According to r2SCAN molecular dynamics, one impact of a neutral 50 eV Ar atom on Cl/Si(100)-(2×1) (two Cl per dimer, one on each atom) (incident at 55° from the normal, on a line that passes 0.91 Å from Cl 1.9 Å above the top and 1.65 Å from Si 1.2 Å below the top, slab at 0 K) (remark: one trajectory, not a mean) has a kinetic energy of the remaining atoms at the end of the simulation (602 fs) of 8.20 eV, a final ΔE_pot (t = 602 fs) of 15.72 eV and a cumulative energy removed by heat-bath damping at the end of the run (t = 602 fs) of 16.93 eV.
According to r2SCAN molecular dynamics, one impact of a neutral 25 eV He atom on reconstructed, unterminated β-Si3N4(0001) slab (normal incidence, impact line 1.78 Å from a N atom 0.8 Å below the top and 0.46 Å from a Si atom 1.9 Å below the top, slab at 0 K) (remark: the pseudopotentials make the closest collision's repulsion too low; one trajectory, not a mean) has a kinetic energy of the remaining atoms at the end of the simulation (106 fs) of 3.37 eV, a final ΔE_pot (t = 106 fs) of 3.05 eV and a cumulative energy removed by heat-bath damping at the end of the run (t = 106 fs) of 2.08 eV.
According to r2SCAN molecular dynamics, one impact of a neutral 50 eV Ar atom on clean Si0.5Ge0.5(100)-p(2×2) surface with buckled dimers (normal incidence, aimed 0.1 Å from the middle of the widest gap between the top atoms, path passing 0.51 Å from Ge 2.9 Å below the top and 1.52 Å from Ge 4.3 Å below the top, slab at 0 K) (remark: the slab is thin for this impact; one trajectory, not a mean) has a kinetic energy of the remaining atoms at the end of the simulation (416 fs) of 4.52 eV, a final ΔE_pot (t = 416 fs) of 16.02 eV and a cumulative energy removed by heat-bath damping at the end of the run (t = 416 fs) of 19.92 eV.
At the r2SCAN molecular dynamics level, one impact of a neutral 15 eV Ar atom on a-Al2O3 with F (reconstructed) (θi = 0°, b = 1.32 Å from F at +0.7 Å and 1.45 Å from Al at −0.5 Å relative to the top, T_slab = 0 K) (remark: one trajectory, not a mean; a learned potential made the glass) shows a kinetic energy of the remaining atoms at the end of the simulation (253 fs) of 3.75 eV, a final ΔE_pot (t = 253 fs) of 4.55 eV and a cumulative energy removed by heat-bath damping at the end of the run (t = 253 fs) of 4.18 eV.
According to r2SCAN molecular dynamics, one impact of a neutral 50 eV Ar atom on (2×1)-O phase on Mo(110), with half a monolayer of O in threefold hollow sites (θi = 0°, b = 0.72 Å from O at +1.1 Å and 0.97 Å from Mo at −0.1 Å relative to the top, T_slab = 0 K) (remark: one trajectory, not a mean) has a kinetic energy of the remaining atoms at the end of the simulation (427 fs) of 8.07 eV, a final ΔE_pot (t = 427 fs) of 8.03 eV and a cumulative energy removed by heat-bath damping at the end of the run (t = 427 fs) of 26.98 eV.